Computed values

With r2SCAN ΔSCF on r2SCAN+rVV10 geometries, we obtain for a surface Cu atom (bonded to 9 Cu, and to N of the adsorbate; 0.1 Å above the adsorbate-free surface's top heavy atom; one of 2 alike) beside intact adsorbed ethylenediamine on bare Cu(111) (coverage 1.14 per nm²) (remark: its lab check passed, but had no case like this) a core-level Cu 2p3/2 binding energy (from the Fermi level, calibrated to one measured line) of 932.53 eV, a core-level Cu 2p3/2 binding-energy shift (relative to the substrate's own line) of -0.28 eV, an initial-state part of the Cu 2p3/2 shift (relative to the substrate's own line) of -0.22 eV and a final-state (screening) part of the Cu 2p3/2 shift (relative to the substrate's own line) of -0.06 eV.